Simulation summary

Within PBEsol, Ca3As2P (P-62m, No. 189) (-1.5% uniaxial strain along [0001]) (remark: without LO-TO splitting) is found to have a top zone-centre optical mode of 395 cm⁻¹. Y3RhGa3Si2 (P-62m, No. 189) was studied in PBEsol, where its cell volume per atom equals 18.6 Å³ per atom. ZrTiPt (I4mm, No. 107) was studied in PBEsol, where its cell volume per atom equals 17.5 Å³ per atom. SnGe (P-6m2) (+1.5% uniaxial strain along [0001]) was studied in PBEsol, where its average DOS within approximately ±0.2 eV of the Fermi level equals 0.065 states/eV per atom, its strain energy equals 2.185 meV per atom and its uniaxial normal stress (compression negative) equals 1.586 GPa.